Calculations on W2Co3Cu in R-3m, no. 166 with LAK yield a magnetic moment per atom of 1.19 μB/atom.
Calculations on Mo2NiCo in P4/mmm (on the lattice of Mo2RhCo) with r²SCAN+rVV10 yield a magnetic moment per atom of 0.23 μB/atom.